According to r2SCAN meta-GGA, Ag6Pt7 (space group R-3m, No. 166) has a unscreened plasma energy of free electrons of 4.46 eV, a least unscreened plasma energy over polarisations of 2.41 eV, a plasmonic quality −ε1/ε2 at 633 nm of 0.48, a sunlight absorbed by an opaque piece of 32 %, a daylight through a 10 nm film of 26 % and a width of hyperbolic range of 0.00 eV. At the r2SCAN meta-GGA level, MnGe2 (space group I4/mcm, No. 140) shows a unscreened plasma energy of free electrons of 4.37 eV, a lowest plasmon of 18.34 eV, a sunlight absorbed by an opaque piece of 39 %, a daylight through a 10 nm film of 17 % and a mean interband ε2 from 800 to 2500 nm of 45. According to r2SCAN meta-GGA, In2MgSr (space group Cmcm, No. 63) has a unscreened plasma energy of free electrons of 3.95 eV, a least unscreened plasma energy over polarisations of 3.57 eV, a lowest plasmon of 10.78 eV, a plasmonic quality −ε1/ε2 at 633 nm of 0.20, a sunlight absorbed by an opaque piece of 38 % and a daylight through a 10 nm film of 21 %. According to r2SCAN meta-GGA, Cu4Ba3Si4 (space group C2/m, No. 12) has a unscreened plasma energy of free electrons of 2.87 eV, a least unscreened plasma energy over polarisations of 2.55 eV, a lowest plasmon of 11.67 eV, a plasmonic quality −ε1/ε2 at 633 nm of 0.25, a sunlight absorbed by an opaque piece of 49 % and a daylight through a 10 nm film of 46 %. According to r²SCAN+rVV10, Sn6As2Te3Se (space group C2/m) has a unscreened plasma energy of free electrons of 4.19 eV, a least unscreened plasma energy over polarisations of 3.92 eV, a lowest plasmon of 15.37 eV, a plasmonic quality −ε1/ε2 at 633 nm of 0.44, a sunlight absorbed by an opaque piece of 32 % and a daylight through a 10 nm film of 11 %. According to r2SCAN meta-GGA, AuCaSr2 (space group Cmcm, No. 63) has a unscreened plasma energy of free electrons of 3.15 eV, a least unscreened plasma energy over polarisations of 2.50 eV, a lowest plasmon of 3.62 eV, a width of clear window above plasmon of 0.00 eV, a plasmonic quality −ε1/ε2 at 633 nm of 1.1 and a sunlight absorbed by an opaque piece of 33 %. According to r2SCAN meta-GGA, ZnAg2Mg4 (space group R-3m, No. 166) has a unscreened plasma energy of free electrons of 6.74 eV, a least unscreened plasma energy over polarisations of 6.32 eV, a lowest plasmon of 9.61 eV, a plasmonic quality −ε1/ε2 at 633 nm of 0.66, a sunlight absorbed by an opaque piece of 20 % and a daylight through a 10 nm film of 18 %. According to r2SCAN meta-GGA, Zn10Cu2Ca (space group Fmmm, No. 69) has a unscreened plasma energy of free electrons of 5.99 eV, a least unscreened plasma energy over polarisations of 5.64 eV, a lowest plasmon of 11.92 eV, a plasmonic quality −ε1/ε2 at 633 nm of 0.75, a sunlight absorbed by an opaque piece of 24 % and a daylight through a 10 nm film of 19 %. According to r2SCAN meta-GGA, FeMnTiSi (space group F-43m, No. 216) has a unscreened plasma energy of free electrons of 2.83 eV, a lowest plasmon of 21.41 eV, a sunlight absorbed by an opaque piece of 49 %, a daylight through a 10 nm film of 14 % and a mean interband ε2 from 800 to 2500 nm of 10. At the r2SCAN meta-GGA level, MgZn3Al2 (space group C2/c) shows a unscreened plasma energy of free electrons of 8.81 eV, a least unscreened plasma energy over polarisations of 8.60 eV, a lowest plasmon of 13.61 eV, a plasmonic quality −ε1/ε2 at 633 nm of 1.2, a sunlight absorbed by an opaque piece of 13 % and a daylight through a 10 nm film of 11 %. According to r2SCAN meta-GGA, Ga3RhMg2 (space group C2/c, No. 15) has a unscreened plasma energy of free electrons of 3.89 eV, a least unscreened plasma energy over polarisations of 3.57 eV, a lowest plasmon of 14.34 eV, a sunlight absorbed by an opaque piece of 40 %, a daylight through a 10 nm film of 15 % and a width of hyperbolic range of 0.00 eV. According to r2SCAN meta-GGA, SrRuZn3 (space group C2/m) has a unscreened plasma energy of free electrons of 1.83 eV, a least unscreened plasma energy over polarisations of 1.44 eV, a lowest plasmon of 12.54 eV, a sunlight absorbed by an opaque piece of 47 %, a daylight through a 10 nm film of 29 % and a width of hyperbolic range of 0.00 eV. According to r2SCAN meta-GGA, Ir5CuZn6 (space group Cmmm) has a unscreened plasma energy of free electrons of 5.19 eV, a least unscreened plasma energy over polarisations of 4.33 eV, a lowest plasmon of 19.93 eV, a plasmonic quality −ε1/ε2 at 633 nm of 0.26, a sunlight absorbed by an opaque piece of 37 % and a daylight through a 10 nm film of 28 %. According to r2SCAN meta-GGA, Y2CaSi2 (space group P4/mbm, No. 127) has a unscreened plasma energy of free electrons of 2.06 eV, a least unscreened plasma energy over polarisations of 2.01 eV, a lowest plasmon of 13.88 eV, a sunlight absorbed by an opaque piece of 54 %, a daylight through a 10 nm film of 29 % and a width of hyperbolic range of 0.00 eV. At the r2SCAN meta-GGA level, Pt6Ca2SiB (space group R-3m, No. 166) shows a unscreened plasma energy of free electrons of 3.62 eV, a least unscreened plasma energy over polarisations of 3.49 eV, a plasmonic quality −ε1/ε2 at 633 nm of 0.00, a sunlight absorbed by an opaque piece of 44 %, a daylight through a 10 nm film of 23 % and a width of hyperbolic range of 0.00 eV. At the r2SCAN meta-GGA level, CuMgCa5 (space group P4/mmm, No. 123) shows a unscreened plasma energy of free electrons of 3.10 eV, a least unscreened plasma energy over polarisations of 2.58 eV, a lowest plasmon of 9.22 eV, a plasmonic quality −ε1/ε2 at 633 nm of 1.7, a sunlight absorbed by an opaque piece of 29 % and a daylight through a 10 nm film of 55 %.